Simulation summary

PdAg2F in R3m by r2SCAN → total magnetic moment per atom 0.00 μ_B/atom
HfZr3O8 in P-4m2 by r2SCAN → total magnetic moment per atom 0.00 μ_B/atom
TlSr2MoReTcO12 in P2/c by r2SCAN (remark: the magnetic order is undecided) → total magnetic moment per atom 0.06 μ_B/atom
MgCrO4 in Cmcm by r2SCAN+U → total magnetic moment per atom 0.00 μ_B/atom